First-principles data

Q: What does r2SCAN+rVV10 shifted to the HSE06 gap give for C8H9I3O2Te in P-1?
A: The calculated absorption onset energy minus bandgap is 0.16 eV, the direct absorption edge (α = 10 μm⁻¹) is 2.41 eV, the coefficient of direct absorption for 589 nm light is 0.00 per μm and the theoretical maximum power conversion efficiency of a 0.5 μm thick solar cell from direct absorption is 13.9 %.

Q: What does r2SCAN meta-GGA give for AgCrZrS4 in P2/m?
A: The electric field gradient Vzz at Zr is -1.86 ×10²¹ V/m², the asymmetry parameter of the electric field gradient at Zr is 0.03, the size of the Zr NMR quadrupolar coupling CQ is 7.93 MHz and the highest nuclear quadrupole resonance frequency of zirconium is 2.38 MHz.

Task: estimate the r2SCAN meta-GGA result for L21 LaAu2In.
Answer: density of states at the Fermi level 0.44 per eV per atom

Q: What does r2SCAN meta-GGA give for BaSrCu2Se2F2 in P4mm?
A: The Ba 5p PDOS per atom integrated over occupied states is 5.9, the Ba 5p-band center vs. VBM (occupied states) is -13.12 eV, the Cu 3d PDOS per atom integrated over occupied states is 9.8, the Cu 3d-band center vs. VBM (occupied states) is -1.96 eV, the Se 4p PDOS per atom integrated over occupied states is 5.1 and the Se 4p-band center vs. VBM (occupied states) is -3.46 eV.

Q: What does r2SCAN meta-GGA give for YMg2Al in P4/mmm?
A: The electric field gradient Vzz at Al is 1.96 ×10²¹ V/m², the asymmetry parameter of the electric field gradient at Al is 0.00, the size of the Al NMR quadrupolar coupling CQ is 6.96 MHz and the highest nuclear quadrupole resonance frequency of aluminum is 2.09 MHz.

Q: What does r2SCAN meta-GGA give for Au2ZnBi in P2_1/m?
A: The Bi 6p PDOS per atom integrated over occupied states is 3.4 and the centroid of the occupied Bi 6p PDOS (EF = 0) is -3.40 eV.

Task: estimate the r2SCAN meta-GGA result for SrAg5Zn2 in Immm.
Answer: ΔHf -0.10 eV per atom

Q: What does r2SCAN+rVV10 give for Ba3Th2HfAs6 in C2/m?
A: The electric field gradient Vzz at Th is 6.56 ×10²¹ V/m², the asymmetry parameter of the electric field gradient at Th is 0.01, the size of the Th NMR quadrupolar coupling CQ is 494 MHz, the highest nuclear quadrupole resonance frequency of thorium is 148 MHz, the electric field gradient Vzz at Hf is 0.58 ×10²¹ V/m² and the asymmetry parameter of the electric field gradient at Hf is 0.07.

Task: estimate the r2SCAN meta-GGA result for BaSr6Ca in C2/m.
Answer: bulk modulus K 12 GPa

Q: What does r2SCAN meta-GGA give for ZnB3O4(OH)3 in P21/c?
A: The electron effective mass at 13° from the c axis is 0.60 m_e and the effective electron mass m*e (⊥ to that direction) is 0.56 m_e.

Q: What does r2SCAN meta-GGA give for U2Mo in Fmmm?
A: The electric field gradient Vzz at Mo is 7.31 ×10²¹ V/m², the asymmetry parameter of the electric field gradient at Mo is 0.17, the size of the Mo NMR quadrupolar coupling CQ is 3.89 MHz and the highest nuclear quadrupole resonance frequency of molybdenum is 1.16 MHz.

Task: estimate the r2SCAN meta-GGA result for Ba3In8Ga3 in C2/m.
Answer: ΔHf -0.44 eV per atom

Task: estimate the r2SCAN meta-GGA result for Ti2Ir3Zn2 in C2/m.
Answer: Drude plasma energy ħΩ_p 3.65 eV, rms Fermi velocity ⟨v_F²⟩^(1/2) 4.07 ×10⁵ m/s, ρ0 × λ 17.0 ×10⁻¹⁶ Ω m², minimum plasma frequency 3.42 eV, maximum plasma energy ħω_p 3.83 eV and electrical resistivity times electron mean free path (ρ·λ) for transport along the best axis 15.3 ×10⁻¹⁶ Ω m²

Task: estimate the r2SCAN+rVV10 result for LiIn2PaTe4 in P2/m.
Answer: In 5s PDOS per atom integrated over occupied states 1.8, centroid of the occupied In 5s PDOS (EF = 0) -3.70 eV, In 5p PDOS per atom integrated over occupied states 1.2, Pa 6d PDOS per atom integrated over occupied states 2.9, Pa 5f PDOS per atom integrated over occupied states 1.7 and centroid of the occupied Pa 5f PDOS (EF = 0) -1.53 eV

Q: What does HSE06 hybrid DFT give for BiSc(PO4)2 in P-3m1?
A: The calculated band gap is 5.17 eV.

Q: What does r2SCAN meta-GGA give for La2RuRh4B4 in Fmmm?
A: The ΔHf is -0.74 eV per atom.